First-principles data

β′-molybdenum trioxide was studied in DFT-r2SCAN, where its elastic constant (C46) equals -4.0 GPa.